We ran DFT (LDA) on Sr₂ZrHfO₆ in Fm-3m, #225 and found that its computed VBM–CBM gap is 3.44 eV.